Calculated properties

InP [F-43m], slip by 1/2[110] on (001), between atomic planes 1.48 Å apart / r²SCAN / Burgers vector magnitude of the slip 4.177 Å
tetragonal Sn [I4<sub>1</sub>/amd, No. 141], slip along [001] on the (010) plane / r²SCAN / Burgers vector magnitude of the slip 3.188 Å